Calculated properties

Q: What does DFT-HSE06 give for S_O (site 1 of 4) in monoclinic AlNbO4 (1 in 32)?
A: The lattice constant a is 12.42 Å, the lattice constant b is 3.751 Å, the lattice constant c is 6.483 Å, the mean distance from the doped site to its 2 nearest neighbours is 2.194 Å and the change in volume per atom is 2.515 %.

Task: estimate the DFT-r2SCAN result for tetragonal CaRuBN (P4/nmm).
Answer: lattice constant a 3.586 Å and lattice constant c 8.034 Å

Q: What does DFT-HSE06 give for trigonal Pb6S2Se3Te (P-3m1)?
A: The lattice constant a is 4.355 Å and the lattice constant c is 21.35 Å.

Q: What does DFT-PBEsol give for Li_Mg in wurtzite MgTe (25% Li)?
A: The lattice constant a is 4.419 Å, the lattice constant c is 7.756 Å, the mean distance from the doped site to its 4 nearest neighbours is 2.809 Å and the change in volume per atom is -1.865 %.

Task: estimate the DFT-r2SCAN result for triclinic Sn2Ge5 (P-1).
Answer: lattice constant a 4.184 Å, lattice constant b 5.949 Å and lattice constant c 15.13 Å

Task: estimate the DFT-r2SCAN result for Ru_Fe in cubic FeIr3 (Pm-3m) (1 in 8).
Answer: lattice constant a 3.815 Å, mean distance from the doped site to its 12 nearest neighbours 2.689 Å and change in volume per atom 0.315 %

Q: What does DFT-r2SCAN give for tetragonal GaAl2BN4 (I-4)?
A: The lattice constant a is 4.229 Å and the lattice constant c is 8.379 Å.

Task: estimate the DFT-HSE06 result for B substituting for C in KCN6O2 (P-1) (1 in 4).
Answer: lattice constant a 5.128 Å, lattice constant b 7.094 Å, lattice constant c 8.663 Å, mean distance from the doped site to its 3 nearest neighbours 1.479 Å and change in volume per atom 0.842 %

Task: estimate the DFT-r2SCAN result for Zn substituting for Cu (site 2 of 4) in PtCu3 (R-3m) (4.17% Zn).
Answer: lattice constant a 2.660 Å, lattice constant c 49.96 Å, mean distance from the doped site to its 12 nearest neighbours 2.597 Å and change in volume per atom 0.342 %

Q: What does DFT-r2SCAN give for Cs substituting for Ba in rock-salt BaO (Fm-3m) (1 in 27)?
A: The lattice constant a is 5.553 Å, the mean distance from the doped site to its 6 nearest neighbours is 3.003 Å and the change in volume per atom is 0.464 %.

Q: What does DFT-r2SCAN give for W_Al in delafossite AgAlO2 (R-3m) (1 in 7)?
A: The lattice constant a is 2.882 Å, the lattice constant c is 19.59 Å, the mean distance from the doped site to its 6 nearest neighbours is 1.954 Å and the change in volume per atom is 6.799 %.

Q: What does DFT-r2SCAN give for Pb_Pt in monoclinic Ru3PtPd2Si3 (Pm) (1 in 4)?
A: The lattice constant a is 6.167 Å, the lattice constant b is 3.736 Å, the lattice constant c is 6.137 Å, the mean distance from the doped site to its 12 nearest neighbours is 2.860 Å and the change in volume per atom is 2.849 %.

Task: estimate the DFT-HSE06 result for Si_Sb in monoclinic Rb2SnSb2 (C2/c) (1 in 12).
Answer: lattice constant a 10.82 Å, lattice constant b 14.93 Å, lattice constant c 7.476 Å, mean distance from the doped site to its 2 nearest neighbours 2.659 Å and change in volume per atom -0.875 %

Q: What does DFT-r2SCAN give for Ni_Cu (site 1 of 2) in tetragonal BeCu2SnTe4 (I-4) (1 in 8)?
A: The lattice constant a is 6.037 Å, the lattice constant c is 11.84 Å, the mean distance from the doped site to its 4 nearest neighbours is 2.545 Å and the change in volume per atom is -0.322 %.

Q: What does DFT-HSE06 give for triclinic Cu2HgSiS2Te2 (P1)?
A: The lattice constant a is 5.820 Å, the lattice constant b is 5.802 Å, the lattice constant c is 6.849 Å, the density is 5.952 g/cm³, the mean distance to the nearest neighbour is 2.352 Å and the mean distance from Te to its 4 nearest neighbours is 2.635 Å.

Task: estimate the DFT-r2SCAN result for Ti_Sc in orthorhombic ScZnGaAl (Pmmm) (1 in 8).
Answer: lattice constant a 4.004 Å, lattice constant b 4.009 Å, lattice constant c 4.071 Å, mean distance from the doped site to its 12 nearest neighbours 2.808 Å and change in volume per atom -1.365 %

Task: estimate the DFT-r2SCAN result for Sn_Al (10-fold site) in orthorhombic Zr2Al3 (Fdd2) (1 in 18).
Answer: lattice constant a 9.617 Å, lattice constant b 13.99 Å, lattice constant c 5.586 Å, mean distance from the doped site to its 10 nearest neighbours 2.934 Å and change in volume per atom 0.884 %

Q: What does DFT-PBEsol give for Cd_Ti in tetragonal Sn2TiO4 (P42/mbc) (1 in 4)?
A: The lattice constant a is 8.339 Å, the lattice constant c is 6.130 Å, the mean distance from the doped site to its 6 nearest neighbours is 2.249 Å and the change in volume per atom is 0.289 %.

Q: What does r²SCAN+D3(BJ) give for P_S (site 2 of 6) in trigonal ZrSnPtS6 (P3m1) (1 in 24)?
A: The lattice constant a is 3.638 Å, the lattice constant c is 16.38 Å, the mean distance from the doped site to its 3 nearest neighbours is 2.564 Å and the change in volume per atom is -2.399 %.

Q: What does DFT-r2SCAN give for Si_Cu in stannite Cu2HgSnTe4 (1 in 8)?
A: The lattice constant a is 6.294 Å, the lattice constant c is 12.57 Å, the mean distance from the doped site to its 4 nearest neighbours is 2.710 Å and the change in volume per atom is 2.763 %.

Q: What does DFT-r2SCAN give for tetragonal Ba2Zn3GaSn4 (P-4m2)?
A: The lattice constant a is 4.836 Å, the lattice constant c is 11.10 Å, the density is 6.496 g/cm³, the mean distance to the nearest neighbour is 2.927 Å and the mean distance from Ga to its 4 nearest neighbours is 2.807 Å.

Q: What does DFT-r2SCAN give for N_O in anti-CdI2-type Ti2O (11.1% N)?
A: The lattice constant a is 2.960 Å, the lattice constant c is 4.796 Å, the mean distance from the doped site to its 6 nearest neighbours is 2.096 Å and the change in volume per atom is 0.192 %.

Task: estimate the DFT-r2SCAN result for VCo2Sn3 (Cmmm).
Answer: lattice constant a 5.322 Å, lattice constant b 9.458 Å, lattice constant c 4.478 Å, density 7.734 g/cm³, mean distance to the nearest neighbour 2.682 Å and mean distance from V to its 10 nearest neighbours 2.710 Å

Task: estimate the DFT-r2SCAN result for Na_Mg (site 3 of 3) in monoclinic Mg5P8 (C2/m) (1 in 20).
Answer: lattice constant a 6.448 Å, lattice constant b 11.11 Å, lattice constant c 7.064 Å, mean distance from the doped site to its 6 nearest neighbours 2.882 Å and change in volume per atom 1.014 %